DFT results

formula & symmetry & case & method & remark & result & measured \\
\hline
SrAgGa$_2$Sn & No. 44 & - & BLYP & - & density of electronic states g(E) within roughly 0.2 eV on either side of the Fermi level 0.357 states/eV per atom & - \\
ReSSe & No. 164 & - & LDA+SOC & - & density of electronic states g(E) within roughly 0.2 eV on either side of the Fermi level 0.665 states/eV per atom & - \\
CoSn & No. 11 & - & DFT (PBEsol) & doubtful: it relaxed to a cell whose proportions differ from the given one's by over 8% & density of electronic states g(E) within roughly 0.2 eV on either side of the Fermi level 1.014 states/eV per atom; average v$_F$ 2.495 10⁵ m/s & - \\
V5RuSi2 & P-4m2 & on the lattice of V5RuGe2 & DFT (LDA) & - & density of electronic states g(E) within roughly 0.2 eV on either side of the Fermi level 0.545 states/eV per atom & - \\
rock-salt InAs & Fm-3m & -4.5% uniaxial strain along [110], other dimensions held & optB88-vdW & - & density of electronic states g(E) within roughly 0.2 eV on either side of the Fermi level 0.587 states/eV per atom; average v$_F$ 7.951 10⁵ m/s; uniaxial stress (tension positive) -5.122 GPa & - \\
ScHfTi$_2$O$_4$ & No. 10 & - & DFT (r2SCAN) & - & density of electronic states g(E) within roughly 0.2 eV on either side of the Fermi level 0.532 states/eV per atom & - \\
Mn$_4$InAl & No. 65 & - & DFT (r2SCAN) & - & density of electronic states g(E) within roughly 0.2 eV on either side of the Fermi level 0.927 states/eV per atom & - \\
CaCuCN & No. 129 & - & DFT (LDA) & - & density of electronic states g(E) within roughly 0.2 eV on either side of the Fermi level 0.361 states/eV per atom & - \\
Ca122 (CaFe$_2$As$_2$) & No. 164 & - & DFT (LDA) & not the ground state & density of electronic states g(E) within roughly 0.2 eV on either side of the Fermi level 0.861 states/eV per atom; spin polarisation in the vicinity of the Fermi level -41.41 %; maximum local spin moment 2.279 μ_B & CaFe2As2 (orthorhombic): ordered moment = 0.8 μB (for Fe, antiferromagnetic low-temperature phase) \\
AlZr & P4/nmm & - & DFT (PBEsol) & - & density of electronic states g(E) within roughly 0.2 eV on either side of the Fermi level 0.835 states/eV per atom; average v$_F$ 3.722 10⁵ m/s; Drude ħω_p (rms average over x, y and z) 5.176 eV; Drude plasma frequency for light polarized in the basal plane 5.838 eV; c-axis Drude plasma frequency 3.494 eV; product of resistivity and electron mean free path, averaged over directions 9.535 10⁻¹⁶ Ω m² & - \\
V$_5$Ge & No. 65 & - & DFT (LDA) & - & density of electronic states g(E) within roughly 0.2 eV on either side of the Fermi level 0.966 states/eV per atom & - \\
FeGa2O4 & P-3m1 & - & LDA+U & - & density of electronic states g(E) within roughly 0.2 eV on either side of the Fermi level 0.226 states/eV per atom; spin polarisation in the vicinity of the Fermi level -90.50 %; maximum local spin moment 3.828 μ_B & - \\
CuMgBi & C2/m & - & DFT (PBEsol) & - & density of electronic states g(E) within roughly 0.2 eV on either side of the Fermi level 0.334 states/eV per atom & - \\
LaLuNiCu & No. 38 & - & SCAN & - & density of electronic states g(E) within roughly 0.2 eV on either side of the Fermi level 0.726 states/eV per atom; average v$_F$ 3.531 10⁵ m/s & - \\
Sc$_2$ZrN$_3$ & No. 71 & -1% uniaxial strain parallel to [010] & hybrid DFT (HSE06) & - & density of electronic states g(E) within roughly 0.2 eV on either side of the Fermi level 0.157 states/eV per atom; strain energy E$_s$ 1.664 meV/atom; uniaxial stress (tension positive) -4.714 GPa & - \\
La$_6$Al$_2$O & No. 225 & +1.5% uniaxial strain parallel to [110] & HISS & - & density of electronic states g(E) within roughly 0.2 eV on either side of the Fermi level 0.707 states/eV per atom; strain energy E$_s$ 1.368 meV/atom; uniaxial stress (tension positive) 1.000 GPa & - \\
Cd$_7$Sn & No. 225 & - & DFT (LDA) & - & density of electronic states g(E) within roughly 0.2 eV on either side of the Fermi level 0.352 states/eV per atom & - \\
Rh$_2$CuGe & No. 225 & - & DFT (PBEsol) & - & density of electronic states g(E) within roughly 0.2 eV on either side of the Fermi level 0.387 states/eV per atom; average v$_F$ 5.211 10⁵ m/s; G$_{VRH}$ 80.10 GPa; isotropic Young's modulus in the Voigt–Reuss–Hill (VRH) scheme 215.5 GPa; elastic constant C$_{11}$ 310.2 GPa; elastic constant C$_{12}$ 192.2 GPa & - \\
La$_2$SbO$_2$ & No. 139 & - & hybrid DFT (HSE06) & - & density of electronic states g(E) within roughly 0.2 eV on either side of the Fermi level 0.145 states/eV per atom & - \\
CaLi$_2$InS$_4$ & No. 121 & - & r2SCAN+D3(BJ) & - & density of electronic states g(E) within roughly 0.2 eV on either side of the Fermi level 0.821 states/eV per atom & - \\
L12 TiNi$_3$ & No. 221 & - & AM05 & - & density of electronic states g(E) within roughly 0.2 eV on either side of the Fermi level 0.501 states/eV per atom; average v$_F$ 1.917 10⁵ m/s; G$_{VRH}$ 106.5 GPa; isotropic Young's modulus in the Voigt–Reuss–Hill (VRH) scheme 273.8 GPa; elastic constant C$_{11}$ 317.8 GPa; elastic constant C$_{12}$ 160.7 GPa & - \\
IrCu$_2$Al$_4$ & No. 65 & - & vdW-DF3-opt1 & - & density of electronic states g(E) within roughly 0.2 eV on either side of the Fermi level 0.238 states/eV per atom & - \\
CaAlLaGa & No. 216 & lattice fixed to that of CaMgLaGa & vdW-DF-C09 & - & density of electronic states g(E) within roughly 0.2 eV on either side of the Fermi level 0.780 states/eV per atom; average v$_F$ 4.529 10⁵ m/s & - \\
YPd$_2$Ga & No. 194 & at a pressure of 9 GPa & vdW-DF3-opt1 & - & density of electronic states g(E) within roughly 0.2 eV on either side of the Fermi level 0.500 states/eV per atom & - \\